{"compound": "Cl6CsKPb2", "space_group": "R3", "method": "r2SCAN+rVV10", "computed E_g [eV]": 3.15}
{"compound": "AgAu4Ti", "space_group": "Pmmm", "method": "DFT (r2SCAN)", "PDOS(E_F) of titanium 3d orbitals per eV per atom of Ti": 1.53, "PDOS(E_F) of silver 4d orbitals per eV per atom of Ag": 0.062, "PDOS(E_F) of gold 5d orbitals per eV per atom of Au": 0.094}
{"compound": "GaTh", "space_group": "Pnma", "method": "DFT (r2SCAN)", "bulk modulus of elasticity [GPa]": 79.3}
{"compound": "NaCuPdF6", "space_group": "P42nm", "method": "r2SCAN+U", "occupation n_3d per Cu atom": 9.1, "normalized first moment of the occupied Cu 3d projected density of states about the VBM [eV]": -3.79, "occupation n_4d per Pd atom": 7.9, "normalized first moment of the occupied Pd 4d projected density of states about the VBM [eV]": -2.99, "occupation n_2p per F atom": 5.6, "normalized first moment of the occupied F 2p projected density of states about the VBM [eV]": -3.86}
{"compound": "Ca4S5Sc", "space_group": "I4/mmm", "method": "DFT (r2SCAN)", "optical absorption per unit volume of a small spherical particle in water between 400 and 700 nm [μm²/μm³]": 1.2, "optical absorption per unit volume of a small spherical particle in water between 700 and 1350 nm [μm²/μm³]": 15}
{"compound": "C9H17NO2", "space_group": "P-1", "method": "r2SCAN+rVV10", "m_e* (DOS) [m₀]": 4.8, "effective DOS N_c (T = 300 K) [cm^-3]": 2.6e+20, "energy separation to the next conduction band [eV]": 0.21, "effective hole mass [m₀]": 13, "density-of-states mass m_d* for holes [m₀]": 11, "valence band effective density of states N_v at room temperature [cm^-3]": 8.7e+20}
{"compound": "NpO6Sr2Y", "space_group": "P2_1/c", "method": "DFT (r2SCAN)", "average electron effective mass [m₀]": 36.00}
{"compound": "Ag2CdCl6Ge", "space_group": "R3", "method": "r2SCAN+rVV10 shifted to the HSE06 gap", "ordinary-ray index of refraction at a wavelength of 589 nm": 2.14, "refractive index along the c axis at 589 nm": 2.11}